Computed values

When TiV₂BeGe in I4/mmm is calculated with r2SCAN meta-GGA, the shear modulus is 77 GPa and the Young's modulus is 199 GPa.
When KCu₂NbSe₄ in Ama2 is calculated with r2SCAN+rVV10, the shear modulus is 12 GPa and the Young's modulus is 32 GPa.